{"compound": "amorphous Si3N4 with 4.3 NH2 and 4.3 NH per nm²", "system": "reaction N-H* + Ru(EtCp)(NC4H4) → N-Ru(EtCp)* + pyrrole (Ru(EtCp)(NC4H4) = (ethylcyclopentadienyl)(pyrrolyl)ruthenium) at a full inhibitor layer of acetylacetone (enol) (bound by Hacac + NH2* → C5H7O2* + NH3; 3.4 per nm²), less one molecule per cell,, 1.16 nm² cell, gas at 10 Pa", "method": "transition-state theory on optB88-vdW//r²SCAN+rVV10", "remark": "not checked against measurements; its edge-sharing tetrahedra may be unusually reactive; one patch of a glass that a learned potential made; the slab has a lower form; with estimated vibrations", "log10 of the net rate per site in s⁻¹, ignoring competing reactions (150 °C)": -17.4, "log10 of the net rate per site in s⁻¹, ignoring competing reactions (250 °C)": -14.4, "log10 of the net rate per site in s⁻¹, ignoring competing reactions (350 °C)": -12.4}
{"compound": "clean (0001) surface of ruthenium", "system": "reaction [C2H3O2]* + HfCl4 → Cl* + [C2H3O2]HfCl3* at a full inhibitor layer of acetic acid (bound by AcOH → C2H3O2* + ½ H2; 7.6 per nm²), less one molecule per cell,, 1.57 nm² surface unit cell, gas-phase pressure of 10 Pa", "method": "transition-state theory on rev-vdW-DF2//r²SCAN+rVV10", "remark": "not checked against measurements; a higher saddle may lie on the way; the product can fall back, so it assumes a further step that takes 1 s; with estimated vibrations", "log10 of the net rate per site in s⁻¹, ignoring competing reactions (150 °C)": 1.7, "log10 of the net rate per site in s⁻¹, ignoring competing reactions (250 °C)": 0.0, "log10 of the net rate per site in s⁻¹, ignoring competing reactions (350 °C)": -2.1}
{"compound": "amorphous HfO2 with 6.7 OH per nm²", "system": "reaction O-H* + HfCp(NMe2)3 → O-Hf(C5H5)(NMe2)2* + HNMe2 (HfCp(NMe2)3 = (cyclopentadienyl)tris(dimethylamido)hafnium) at a full inhibitor layer of hexafluoroacetylacetone (enol) (bound by Hhfac + OH* → C5HO2F6* + H2O; 2.5 per nm²), less one molecule per cell,, 1.19 nm² cell, gas at 10 Pa", "method": "transition-state theory on optB88-vdW//r²SCAN+rVV10", "remark": "not checked against measurements; from a constrained structure, not a true saddle; one patch of a glass that a learned potential made; the reference layer relaxed to a lower form; with estimated vibrations", "log10 of the net rate per site in s⁻¹, ignoring competing reactions (150 °C)": -4.1, "log10 of the net rate per site in s⁻¹, ignoring competing reactions (250 °C)": -4.6, "log10 of the net rate per site in s⁻¹, ignoring competing reactions (350 °C)": -5.0}
{"compound": "clean (111) surface of copper", "system": "reaction Zr(NMe2)4 → Zr(NMe2)3* + NMe2* (Zr(NMe2)4 = tetrakis(dimethylamido)zirconium) at a full inhibitor layer of acetylacetone (enol) (bound by Hacac → C5H7O2* + ½ H2; 2.7 per nm²), less one molecule per cell,, 1.48 nm² surface unit cell, gas-phase pressure of 10 Pa", "method": "transition-state theory on rev-vdW-DF2//r²SCAN+rVV10", "remark": "not checked against measurements; the inhibitors move aside, over an unknown barrier; the product can fall back, so it assumes a further step that takes 1 s; with estimated vibrations", "log10 of the net rate per site in s⁻¹, ignoring competing reactions (150 °C)": -14.7, "log10 of the net rate per site in s⁻¹, ignoring competing reactions (250 °C)": -15.2, "log10 of the net rate per site in s⁻¹, ignoring competing reactions (350 °C)": -15.6}
{"compound": "methylated amorphous SiO2 (a model of SiOCH), with 2.8 Si-CH3 and 1.4 OH per nm²", "system": "reaction O-H* + SiHCl3 → O-SiCl3* + H2, 1.45 nm² cell, gas at 10 Pa", "method": "transition-state theory on optB88-vdW//r²SCAN+rVV10", "remark": "r2SCAN+rVV10 missed its lab check on sticking probabilities; one patch of a glass that a learned potential made; the slab may have a lower form; with estimated vibrations", "log10 of the net rate per site in s⁻¹, ignoring competing reactions (150 °C)": -12.5, "log10 of the net rate per site in s⁻¹, ignoring competing reactions (250 °C)": -10.2, "log10 of the net rate per site in s⁻¹, ignoring competing reactions (350 °C)": -8.7, "log10 of the net rate per site in s⁻¹, ignoring competing reactions (450 °C)": -7.5}
{"compound": "clean (110) surface of tungsten", "system": "reaction Hf(OtBu)4 → C16H35HfO4* + H* (by C-H scission; Hf(OtBu)4 = tetrakis(tert-butoxo)hafnium) at a full inhibitor layer of acetic acid (bound by AcOH → C2H3O2* + ½ H2; 7.4 per nm²), less one molecule per cell,, 1.48 nm² surface unit cell, gas-phase pressure of 10 Pa", "method": "transition-state theory on rev-vdW-DF2//r²SCAN+rVV10", "remark": "not checked against measurements; a higher saddle may lie on the way; assumes that the H is carried off; with estimated vibrations", "log10 of the net rate per site in s⁻¹, ignoring competing reactions (150 °C)": -40.4, "log10 of the net rate per site in s⁻¹, ignoring competing reactions (250 °C)": -34.0, "log10 of the net rate per site in s⁻¹, ignoring competing reactions (350 °C)": -29.8}
{"compound": "clean C54-TiSi2(001) surface", "system": "reaction Hf(NMe2)4 → C8H23HfN4* + H* (by C-H scission; Hf(NMe2)4 = tetrakis(dimethylamido)hafnium) at a full inhibitor layer of bis(dimethylamino)dimethylsilane (bound by SiMe2(NMe2)2 → SiC4H12N* + C2H6N*; 1.3 per nm²), 1.57 nm² surface unit cell, gas-phase pressure of 10 Pa", "method": "transition-state theory on rev-vdW-DF2//r²SCAN+rVV10", "remark": "not checked against measurements; a product has no bond to the surface, and might desorb; assumes that the H is carried off; the slab has a lower form; with estimated vibrations", "log10 of the net rate per site in s⁻¹, ignoring competing reactions (150 °C)": -19.2, "log10 of the net rate per site in s⁻¹, ignoring competing reactions (250 °C)": -16.9, "log10 of the net rate per site in s⁻¹, ignoring competing reactions (350 °C)": -15.3}
{"compound": "clean (110) surface of molybdenum", "system": "reaction H2 → H* + H*, 1.12 nm² surface unit cell, gas-phase pressure of 10 Pa", "method": "transition-state theory on r²SCAN+rVV10", "remark": "this method missed its lab check on barriers; assumes that the H is carried off", "log10 of the net rate per site in s⁻¹, ignoring competing reactions (150 °C)": 5.3, "log10 of the net rate per site in s⁻¹, ignoring competing reactions (250 °C)": 5.2, "log10 of the net rate per site in s⁻¹, ignoring competing reactions (350 °C)": 5.2, "log10 of the net rate per site in s⁻¹, ignoring competing reactions (450 °C)": 5.1}
{"compound": "amorphous Al2O3 with 7.2×10¹⁴ OH/cm²", "system": "reaction O-H* + Ru(cymene)(chd) → O-Ru(chd)(cymene·H)* (Ru(cymene)(chd) = (1,3-cyclohexadiene)(p-cymene)ruthenium), 1.11 nm² surface unit cell, gas-phase pressure of 10 Pa", "method": "transition-state theory on ωB97M-V//r²SCAN+rVV10", "remark": "r2SCAN+rVV10 missed its lab check on sticking probabilities; a lower path may exist; an approximate top, which may be no true saddle; crowded by its periodic images; includes a surface proton's move; one patch of a glass that a learned potential made; the product can fall back, so it assumes a further step that takes 1 s; the slab has a lower form", "log10 of the net rate per site in s⁻¹, ignoring competing reactions (150 °C)": -17.1, "log10 of the net rate per site in s⁻¹, ignoring competing reactions (250 °C)": -16.1, "log10 of the net rate per site in s⁻¹, ignoring competing reactions (350 °C)": -16.0, "log10 of the net rate per site in s⁻¹, ignoring competing reactions (450 °C)": -16.0}
{"compound": "amorphous Ta2O5 with 4.7×10¹⁴ OH/cm²", "system": "reaction O-H* + Ru(dmpd)2 → O-Ru(dmpd)* + Hdmpd (Ru(dmpd)2 = bis(2,4-dimethylpentadienyl)ruthenium), 1.27 nm² surface unit cell, gas-phase pressure of 10 Pa", "method": "transition-state theory on r²SCAN+rVV10", "remark": "this method missed its lab check on sticking probabilities; a higher saddle may lie on the way; an upper limit; one patch of a glass that a learned potential made; the slab has a lower form", "log10 of the net rate per site in s⁻¹, ignoring competing reactions (150 °C)": 3.0, "log10 of the net rate per site in s⁻¹, ignoring competing reactions (250 °C)": 4.0, "log10 of the net rate per site in s⁻¹, ignoring competing reactions (350 °C)": 3.9, "log10 of the net rate per site in s⁻¹, ignoring competing reactions (450 °C)": 3.7}
{"compound": "amorphous TiO2 with 4.1 OH per nm²", "system": "reaction Ru(tmm)(CO)3 → Ru(tmm)(CO)2* + CO (Ru(tmm)(CO)3 = tricarbonyl(trimethylenemethane)ruthenium) at a full inhibitor layer of trimethoxy(propyl)silane (bound by Si(nPr)(OMe)3 + H* → SiC5H13O2* + CH4O; 2.0 per nm²), 1.46 nm² cell, gas at 10 Pa", "method": "transition-state theory on ωB97M-V//r²SCAN+rVV10", "remark": "not checked against measurements; its electronic state is in doubt; one patch of a glass that a learned potential made; with estimated vibrations", "log10 of the net rate per site in s⁻¹, ignoring competing reactions (150 °C)": -13.6, "log10 of the net rate per site in s⁻¹, ignoring competing reactions (250 °C)": -11.2, "log10 of the net rate per site in s⁻¹, ignoring competing reactions (350 °C)": -9.5}
{"compound": "amorphous MoO3, OH coverage 4.1 nm⁻² (native MoOx model)", "system": "reaction [C6H6N]* + MoCl5 → Cl* + [C6H6N]MoCl4 at a full inhibitor layer of aniline (bound by aniline + OH* → C6H6N* + H2O; 2.7 per nm²), less one molecule per cell,, 1.46 nm² surface unit cell, gas-phase pressure of 10 Pa", "method": "transition-state theory on optB88-vdW//r²SCAN+rVV10", "remark": "not checked against measurements; a structure isn't fully relaxed; an inhibitor lifts off the surface, over an unknown barrier; from a constrained structure, not a true saddle; its electronic state is in doubt; one patch of a glass that a learned potential made; with estimated vibrations", "log10 of the net rate per site in s⁻¹, ignoring competing reactions (250 °C)": 0.5, "log10 of the net rate per site in s⁻¹, ignoring competing reactions (400 °C)": 3.7, "log10 of the net rate per site in s⁻¹, ignoring competing reactions (550 °C)": 3.4}